HSE06 on r2SCAN geometries predicts that an In atom (bonded to 6 O; to 5 O without the defect; 2.84 Å from the defect) at an O vacancy (charge +2; the missing O was bonded to 4 In; nearest metals In at 2.2 Å, In at 2.4 Å, In at 2.6 Å, Ga at 2.7 Å and In at 2.8 Å) in amorphous mixed oxide of indium, gallium and zinc in the atomic proportions 2:3:1 (remark: such values missed their lab check, which had only other elements; a learned potential made the glass) has a C_Q (e²qQ/h) of ¹¹⁵In of 380 MHz.
a mean-field microkinetic model on optB88-vdW//rev-vdW-DF2 (worse than guessing on published processes) predicts that a thermal ALD recipe for Rh on Rh(211) (pulse order: Rh(EtCp)(chd), O3, H2) (doses: 10 Pa for 2 s then 100 Pa for 10 s then 100 Pa for 10 s, with 5 s purges, chd: 1,3-cyclohexadiene) (remark: this model missed its lab check; every site acts as a step edge in the model; the precursor already loosens a ligand as it lands; the model has no sink for the precursor's carbon, so any that stays limits growth; saturation is unsure, as dense layers rebuild the surface; self-limited growth) has a net growth per cycle (GPC) of Rh at 200 °C of 2.9 atoms/nm², a net growth per cycle (GPC) of Rh at 300 °C of 2.1 atoms/nm² and a net growth per cycle (GPC) of Rh at 400 °C of 3.4 atoms/nm².
optB86b-vdW gives a ZrS2-supported PtSSe layer (Se-Pt-S upward) in AbC AcB registry (stacking order: bottom → top, anions: uppercase, in-plane lattices: strained to match) (remark: not checked against measurements) a VB edge position relative to E_vac on the upper side of -6.526 eV and an E_CBM w.r.t. the vacuum above the top surface of -6.152 eV.
HSE06 on r2SCAN+rVV10 geometries predicts that polar orthorhombic ZrO2 (space group Pca2_1) with 6.25% of the cations replaced by Mg and 6.25% by W (zero stress, one Zr28Mg2W2O64 SQS supercell, coherent switching, oxygen moving across the cation planes, Pbcm pathway) (remark: not checked against measurements) has a ferroelectric switching barrier of 147.6 meV per formula unit.
LAK on r2SCAN geometries gives an O atom (bonded to 3 Ga; 3.33 Å from the defect) at an O vacancy holding two H (charge 0; as two H on metals; the missing O was bonded to 3 Ga; nearest metals Ga at 2.1 Å, Ga at 2.3 Å, Ga at 2.9 Å, Zn at 3.0 Å and Ga at 3.2 Å) in amorphous In-Ga-Zn oxide (In:Ga:Zn = 1:4:1) (remark: such values missed their lab check; a learned potential made the glass; includes a lasting rearrangement of the glass) a C_Q (e²qQ/h) of ¹⁷O of 5.55 MHz.
DFT-r2SCAN predicts that interstitial O near the interface of amorphous Al2O3 on amorphous SiO2 (4.7 Å into the amorphous Al2O3 from interface 1, bonded to 2 Al + 1 O at charge +1, bonded to 3 Al at charge -2, Fermi level at the VBM of amorphous Al2O3, against O2 molecules) (remark: one site in one model; includes a wider rearrangement of the stack; not converged with the cell's size; not checked against measurements) has a formation energy, charge state -1 of 1.60 eV.
PBE0-D3(BJ) on r2SCAN+rVV10 geometries predicts that the reaction Si-Si + HCl → Si-Cl + H-Si of one molecule with one Si-Si bond in silicon-rich amorphous SiN:H network in which H makes up 13% of the atoms (Si52N56H16 cell) (one 2.6 Å Si–Si bond chosen for a low-energy product, attacked Si bonded to 2 N and 2 Si, leaving Si bonded to 1 N and 3 Si at 109°, 112° and 126° to the bond) (remark: the glass is a bond-switching model; the molecule splits at another bond first) has a calculated supercell band gap at Γ in the product state of 4.17 eV.
DFT-r2SCAN gives substitutional Si on the La site adjacent to substitutional Si on the La site in A-La2O3 (charge 0, C1 but nearly Cs symmetry, local vibrational mode: the 6th highest of 6, mainly a stretch of O-Si) (remark: its lab check passed, but had no case like this) a vibrational isotope shift Δν in the harmonic approximation with both Si atoms of the complex changed from ²⁸Si to ³⁰Si of -8.1 cm^-1 and a Δω_harm (¹⁶O → ¹⁸O at an O site 1.72 Å from the defect Si) of -21.3 cm^-1.
HSE06 on r2SCAN geometries predicts that a Ga atom (bonded to 4 O; 2.44 Å from the defect) at an O vacancy (charge +2; the missing O was bonded to 2 Ga and 1 Zn; nearest metals Ga at 2.0 Å, Ga at 2.4 Å, Zn at 2.7 Å, Ga at 3.5 Å and Ga at 3.7 Å) in amorphous GaZnO_x (Ga/Zn = 1/1) (remark: such values missed their lab check; a learned potential made the glass) has a NQCC C_Q for Ga-71 of -12.7 MHz.
HSE06-D3(BJ) predicts that the band of the Si-O stretch of OH bonded to Si (mixed with the motion of the slab's own bonds; 3 modes per cell) at the reacting site after the step O-H* + HfI4 → O-HfI3* + HI on (101) surface of α-cristobalite SiO2 with 4.9 Q³ silanols/nm² (1.6 nm² surface cell) (remark: such values missed their lab check in r2SCAN+rVV10; the product may have lower forms) has an intensity-weighted centroid of the harmonic frequencies of 980 cm^-1.
r2SCAN on HSE06 geometries gives Al on C's site next to B on C's site in C (space group Fd-3m) (charge +1, spin 1/2, about Cs symmetry, nucleus: B with 3 C at 1.53 Å and 1 Al at 1.92 Å, part of the defect, 3.13 Å from the atom with the most spin) (remark: probably depends on the cell's size; in a test radical the isotropic part was over 25% off the all-electron value) a ¹¹B isotropic HFCC of -2.25 MHz and a ¹¹B anisotropic hyperfine constant b (A∥ = a + 2b) of 0.85 MHz.
r2SCAN+rVV10//rev-vdW-DF2 gives SiH3N(CH3)2 adsorbed on Si-terminated Mo3Si(110) precovered with 8.9 Cl per nm² (supercell area of 1.35 nm²) (remark: the same calculation in rev-vdW-DF2 missed its lab check on clean surfaces) an adsorption energy E_ads (negative = bound) of -0.52 eV.